HSE06 hybrid DFT gives Y4SnSe2S [Imma] a theoretical band gap with spin-orbit coupling of 0.00 eV.
r2SCAN meta-GGA predicts that Sc5PtCu2 [I4/mcm] has a states at Fermi level with spin-orbit coupling of 1.01 per eV per atom and a cohesive energy with spin-orbit coupling of 4.62 eV/atom.